DFT results

Q: What does HSE06 give for Pb2HFBr2 [P-4m2]?
A: The calculated bandgap energy is 3.11 eV.